{"compound": "entrance-channel complex of the gas-phase MoO2Cl2 + CH3OH → MoO(CH3O)(OH)Cl2 addition", "system": "spin-zero state", "method": "PBE0-D3(BJ)//ωB97X-D3(BJ)", "remark": "not checked against measurements", "H(298 K) − ΣH(free reactants, 298 K) [kJ/mol]": -41.5}
{"compound": "the reactant complex of the gas-phase oxidative addition RhCp + CH3CH2I → Rh(C2H5)CpI", "system": "triplet", "method": "ωB97M-V//ωB97X-D3(BJ)", "remark": "not checked against measurements", "H(298 K) − ΣH(free reactants, 298 K) [kJ/mol]": -87.2}
{"compound": "product complex of the gas-phase ligand exchange Pt(CH3)2(cod) + AlCl3 → Pt(CH3)(cod)Cl + Al(CH3)Cl2", "system": "singlet; cod: 1,5-cyclooctadiene", "method": "PW6B95-D3(BJ)//ωB97X-D3(BJ)", "remark": "not checked against measurements", "H(298 K) − ΣH(free reactants, 298 K) [kJ/mol]": -104.1}
{"compound": "encounter complex of Ru(CO)3 and HI en route to the oxidative-addition product RuHI(CO)3 in the gas phase", "system": "spin-zero state", "method": "PW6B95-D3(BJ)//ωB97X-D3(BJ)", "remark": "not checked against measurements", "H(298 K) − ΣH(free reactants, 298 K) [kJ/mol]": -86.1}
{"compound": "entrance-channel complex of the gas-phase NbF5 + SiH3N(CH3)2 → Nb(N(CH3)2)F4 + SiH3F exchange reaction", "system": "spin-zero state", "method": "PW6B95-D3(BJ)//ωB97X-D3(BJ)", "remark": "not checked against measurements", "H(298 K) − ΣH(free reactants, 298 K) [kJ/mol]": -103.2}
{"compound": "product complex of the gas-phase ligand exchange SiH3N(CH3)2 + Al(CH3)3 → SiH2(CH3)(N(CH3)2) + AlH(CH3)2", "system": "spin-zero state", "method": "PBE0-D3(BJ)//ωB97X-D3(BJ)", "remark": "not checked against measurements", "H(298 K) − ΣH(free reactants, 298 K) [kJ/mol]": -107.8}
{"compound": "entrance-channel complex for gas-phase formation of RuO(SiH2F)F3 from RuOF4 and SiH2 by insertion", "system": "spin-zero state", "method": "ωB97M-V//ωB97X-D3(BJ)", "remark": "not checked against measurements; spin-contaminated", "H(298 K) − ΣH(free reactants, 298 K) [kJ/mol]": -293.5}
{"compound": "reactant-complex minimum on the gas-phase potential energy surface for the protolysis TaF5 + HN(CH3)2 → Ta(N(CH3)2)F4 + HF", "system": "spin-zero state", "method": "r2SCAN-D4//ωB97X-D3(BJ)", "remark": "not checked against measurements", "H(298 K) − ΣH(free reactants, 298 K) [kJ/mol]": -144.2}
{"compound": "the product complex of the gas-phase ligand exchange Co(CH2CHCH2)(CO)3 + SiH2Cl2 → CoCl(CO)3 + SiH2ClCH2CHCH2", "system": "singlet", "method": "PBE0-D3(BJ)//ωB97X-D3(BJ)", "remark": "not checked against measurements", "H(298 K) − ΣH(free reactants, 298 K) [kJ/mol]": 21.8}
{"compound": "the reactant complex of the gas-phase addition MoOCl4 + BH3 → MoH(BH2O)Cl4", "system": "singlet", "method": "r2SCAN-D4//ωB97X-D3(BJ)", "remark": "not checked against measurements", "H(298 K) − ΣH(free reactants, 298 K) [kJ/mol]": -42.7}
{"compound": "association complex formed by IrF6 and SiH2Cl2 in the gas phase before they exchange ligands to yield IrClF5 and SiH2ClF", "system": "total spin 3/2", "method": "PW6B95-D3(BJ)//ωB97X-D3(BJ)", "remark": "not checked against measurements; strong spin-orbit coupling is left out", "H(298 K) − ΣH(free reactants, 298 K) [kJ/mol]": 25.1}
{"compound": "an intermediate of the gas-phase reaction Ru(C2H5)Cp(CO)2 + B(OH)(OSiH3)2 → Ru(OB(OSiH3)2)Cp(CO)2 + C2H6", "system": "singlet, whose only reacting bonds are the old Ru-C and the new H-C; second reactant: a molecular model of boron's hydroxyl; surface modeled: silica", "method": "PBE0-D3(BJ)//ωB97X-D3(BJ)", "remark": "not checked against measurements", "H(298 K) − ΣH(free reactants, 298 K) [kJ/mol]": 152.9}
{"compound": "gas-phase AlCl3 + Zn(C2H5)2 ligand-exchange product complex before dissociation into Al(C2H5)Cl2 and Zn(C2H5)Cl", "system": "spin-zero state", "method": "ωB97M-V//ωB97X-D3(BJ)", "remark": "not checked against measurements", "H(298 K) − ΣH(free reactants, 298 K) [kJ/mol]": -137.7}
{"compound": "product complex (PC) for the silylation Pt(CH2CHCH2)2(g) + Si2H6(g) → Pt(CH2CHCH2)(SiH3)(g) + SiH3CH2CHCH2(g)", "system": "spin-zero state", "method": "ωB97M-V//ωB97X-D3(BJ)", "remark": "not checked against measurements", "H(298 K) − ΣH(free reactants, 298 K) [kJ/mol]": -118.7}
{"compound": "gas-phase SiHCl3 + Al(C2H5)3 ligand-exchange product complex before dissociation into SiHCl2CH2CH3 and Al(C2H5)2Cl", "system": "spin-zero state", "method": "r2SCAN-D4//ωB97X-D3(BJ)", "remark": "not checked against measurements", "H(298 K) − ΣH(free reactants, 298 K) [kJ/mol]": -145.3}
{"compound": "intermediate in the gas-phase ligand-exchange reaction TaI5 + Al(CH3)2Cl → TaClI4 + Al(CH3)2I", "system": "singlet, with both the reactant and the product bonds", "method": "PBE0-D3(BJ)//ωB97X-D3(BJ)", "remark": "not checked against measurements", "H(298 K) − ΣH(free reactants, 298 K) [kJ/mol]": -89.8}
{"compound": "association complex formed by VOCl3 and AlH3 in the gas phase before they exchange ligands to yield VH(O)Cl2 and AlH2Cl", "system": "spin-zero state", "method": "PW6B95-D3(BJ)//ωB97X-D3(BJ)", "remark": "not checked against measurements", "H(298 K) − ΣH(free reactants, 298 K) [kJ/mol]": -74.8}
{"compound": "precursor complex of the gas-phase MoOF4 + HOSiH2OSiH2OH reaction yielding Mo(OSiH2OSiH2OH)(OH)F4", "system": "singlet; path: proton relay through the neighboring OH; second reactant: a molecular model of a pair of neighbouring silanols; surface modeled: silica", "method": "ωB97M-V//ωB97X-D3(BJ)", "remark": "not checked against measurements", "H(298 K) − ΣH(free reactants, 298 K) [kJ/mol]": -78.9}
{"compound": "the reactant complex of the gas-phase addition WO2Cl2 + BH3 → WH(O)(BH2O)Cl2", "system": "singlet", "method": "ωB97M-V//ωB97X-D3(BJ)", "remark": "not checked against measurements", "H(298 K) − ΣH(free reactants, 298 K) [kJ/mol]": -30.2}
{"compound": "gas-phase adduct of ScBr3 with HCOOH preceding protonolysis to Sc(HCOO)Br2 and HBr", "system": "spin-zero state", "method": "PBE0-D3(BJ)//ωB97X-D3(BJ)", "remark": "not checked against measurements", "H(298 K) − ΣH(free reactants, 298 K) [kJ/mol]": -152.5}
{"compound": "entrance-channel complex for gas-phase formation of Sc(SiCl3)Cl2 from ScCl3 and SiCl2 by insertion", "system": "spin-zero state", "method": "PW6B95-D3(BJ)//ωB97X-D3(BJ)", "remark": "not checked against measurements", "H(298 K) − ΣH(free reactants, 298 K) [kJ/mol]": -124.7}
{"compound": "the reactant complex of the gas-phase ligand exchange MoOCl4 + SiH3N(CH3)2 → MoO(N(CH3)2)Cl3 + SiH3Cl", "system": "singlet", "method": "PW6B95-D3(BJ)//ωB97X-D3(BJ)", "remark": "not checked against measurements", "H(298 K) − ΣH(free reactants, 298 K) [kJ/mol]": -56.3}
{"compound": "product complex of the gas-phase ligand exchange Ni(CH2CHCH2)Cp + SiH2Cl2 → NiHCp + SiHCl2CH2CHCH2", "system": "spin-zero state", "method": "PW6B95-D3(BJ)//ωB97X-D3(BJ)", "remark": "not checked against measurements", "H(298 K) − ΣH(free reactants, 298 K) [kJ/mol]": -28.4}
{"compound": "product complex of the gas-phase protolysis Ti(N(CH3)2)4 + N2H4 → Ti(N(CH3)2)3(NH2NH) + HN(CH3)2", "system": "spin-zero state", "method": "PBE0-D3(BJ)//ωB97X-D3(BJ)", "remark": "not checked against measurements", "H(298 K) − ΣH(free reactants, 298 K) [kJ/mol]": -38.1}